Calculated properties

Crystal	Case	Theory	Remark	log10 θeq of the intact molecule at 250 °C, neglecting reactions
amorphous SiO2 with 4.1 OH/nm²	(ethylcyclopentadienyl)(pyrrolyl)ruthenium adsorbed, surface cell area 1.45 nm², p = 10 Pa	transition-state theory on ωB97M-V//r2SCAN+rVV10	not checked against measurements; one patch of a glass that a learned potential made; the slab has a lower form	-1.1